{"compound": "CoNiSi4", "space_group": "R-3m", "system": "(10-10) facet, 6.5 Å film", "method": "DFT-PBE", "computed band gap [eV]": 0.00}
{"compound": "FeB-type TiSi", "space_group": "Pnma", "system": "(010) surface, 7.2 Å film", "observed": "bulk TiSi (Pnma): band gap = 0 eV (metallic, no gap)", "method": "DFT-PBE", "computed band gap [eV]": 0.00}
{"compound": "alpha-Hg2MoO4", "space_group": "C2/c", "method": "r2SCAN+rVV10", "computed band gap [eV]": 1.84}
{"compound": "TaWTe4", "space_group": "Cm", "method": "DFT (LDA)", "computed band gap [eV]": 0.00}
{"compound": "CaPbHfTiO6", "space_group": "Pm", "method": "revPBE+U", "computed band gap [eV]": 3.29}
{"compound": "FeS2", "system": "(001) slab, about 8 Å thick, with Te for the outermost S", "method": "HSEsol", "computed band gap [eV]": 1.34}
{"compound": "PrFe2GaSb", "space_group": "I4mm", "system": "(1 0 0) facet, 4.1 Å film", "method": "DFT (LDA)", "remark": "doubtful; 4f levels left out", "computed band gap [eV]": 0.00}
{"compound": "rhombohedral CsGeCl3", "space_group": "R3m", "system": "(11-20) facet, 3.9 Å film", "method": "HSE06@PBE", "computed band gap [eV]": 4.35}
{"compound": "SnGe2SiO8", "space_group": "Imm2", "method": "WC", "computed band gap [eV]": 1.70}
{"compound": "Ag2F", "space_group": "P-3m1", "observed": "band gap = 0 eV (hexagonal, a metal, no gap)", "method": "MS2", "computed band gap [eV]": 0.00}
{"compound": "Sn2GeSeTe2", "space_group": "P3m1", "system": "(11-20) surface, 8.7 Å film", "method": "DFT-PBEsol", "computed band gap [eV]": 0.56}
{"compound": "ordered CdS0.5Se0.5", "space_group": "P3m1", "system": "(11-20) facet, 6.3 Å film", "method": "DFT-PBE", "computed band gap [eV]": 1.93}